PBEsol predicts that a (10-10) film of NiGe (about 10 Å thick) has a D(E) averaged from about 0.2 eV below to about 0.2 eV above EF of 0.680 states/eV per atom.
r2SCAN predicts that the (101) surface of TaRu3Si2 (P4/mmm) (11.1 Å film) has a D(E) averaged from about 0.2 eV below to about 0.2 eV above EF of 0.459 states/eV per atom.
PBEsol predicts that LiCe₂O₃H (Immm) has a D(E) averaged from about 0.2 eV below to about 0.2 eV above EF of 1.613 states/eV per atom, a spin polarization near the Fermi level of 88.26 % and a highest spin magnetic moment among all atomic sites of 0.668 μB.
HISS predicts that Ag5Sn (C2/m) has a D(E) averaged from about 0.2 eV below to about 0.2 eV above EF of 0.202 states/eV per atom.
BEEF-vdW predicts that the (001) surface plane of NiAl₃ (Pnma) (7.2 Å thick film) has a D(E) averaged from about 0.2 eV below to about 0.2 eV above EF of 0.340 states/eV per atom.
PBEsol predicts that the (112̄0) surface plane of Ag₃Te (P6₃/mmc) (9.2 Å thick film) has a D(E) averaged from about 0.2 eV below to about 0.2 eV above EF of 0.227 states/eV per atom.
WC predicts that the (100) surface of Cu5Ge (C2/m) (15.3 Å film) has a D(E) averaged from about 0.2 eV below to about 0.2 eV above EF of 0.284 states/eV per atom.
MS-B86bl predicts that the (101̄0) surface plane of VIr₃ (P6₃/mmc) (9.4 Å thick film) has a D(E) averaged from about 0.2 eV below to about 0.2 eV above EF of 0.749 states/eV per atom.
HSE06 gives the (100) surface plane of PdAu₂Zn₆ (C2/m) (16.7 Å thick film) a D(E) averaged from about 0.2 eV below to about 0.2 eV above EF of 0.244 states/eV per atom.
BEEF-vdW predicts that the (100) surface plane of FeTi₂Si₂ (P4/mbm) (9.0 Å thick film) (remark: doubtful) has a D(E) averaged from about 0.2 eV below to about 0.2 eV above EF of 0.744 states/eV per atom, a spin polarization near the Fermi level of -10.21 % and a highest spin magnetic moment among all atomic sites of 1.951 μB.
optB86b-vdW gives the (001) surface plane of bct Sn (I4/mmm) (11.8 Å thick film) (remark: doubtful) a D(E) averaged from about 0.2 eV below to about 0.2 eV above EF of 0.623 states/eV per atom.
r2SCAN+D3(BJ) predicts that the (101) surface plane of CaCu₄Zn₄ (I4/m) (11.4 Å thick film) has a D(E) averaged from about 0.2 eV below to about 0.2 eV above EF of 0.404 states/eV per atom.